Computed values

At the r2SCAN level, an O atom (neighbours In at 2.16 Å (which has 6 O), In at 2.18 Å (6 O), In at 2.19 Å (6 O); 3.76 Å from the defect) at an O vacancy (charge 0; the missing O was bonded to 2 Ga and 1 Zn; nearest metals Zn at 1.4 Å, Ga at 1.6 Å, Ga at 2.6 Å, Ga at 3.2 Å and Zn at 3.5 Å) in amorphous InGaZnO$_4$ cooled from the melt at 3 K/ps (remark: not checked against measurements; a learned potential made the glass; with the core hole its sign may differ) shows an initial-state O 1s binding energy relative to the average for oxygen in the defect-free film of -0.30 eV and a change in the atom's initial-state O 1s binding energy on introducing the defect of -0.46 eV.